Calculated properties

With LDA, we obtain for a Ba atom occupying a K lattice site (site 3 of 3) in potassium sulphite in P-3m1, No. 164 (1 out of 12) a cell spin magnetic moment of 1 μB and a max. atomic spin moment ms of 0.080 μB.